A Zn atom (with a share of the trapped electrons; neighbours O at 2.01, 2.04 and 2.04 Å; nearest metal Zn at 2.45 Å; 1.74 Å from the defect) at an O vacancy holding one H (charge -1; as H on metal; the missing O was bonded to 4 Zn; nearest metals Zn at 1.7 Å, Zn at 1.7 Å, Zn at 1.9 Å, Zn at 2.3 Å and Zn at 3.2 Å) in amorphous In-Zn-O with In:Zn = 1:2 was studied in LAK on r2SCAN geometries (remark: such values missed their lab check; a learned potential made the glass; it may ionize in a larger cell; metals trap two of the electrons, and in HSE06 such forms are almost never as stable as charge +1), where its quadrupole coupling C_Q of ⁶⁷Zn equals -13.0 MHz and its field-gradient asymmetry η equals 0.38.